LAK ΔSCF on r2SCAN geometries run on InGaZnO₄ in the amorphous state, O atom (neighbours Ga at 1.86 Å (which has 4 O), Ga at 1.87 Å (4 O), Ga at 2.05 Å (5 O), Zn at 2.17 Å (4 O)), defect-free, quenched sample 7 (remark: not checked against measurements; a learned potential made the glass) finished: O 1s core-level shift (CLS) from the mean O binding energy in the pristine film = 0.73 eV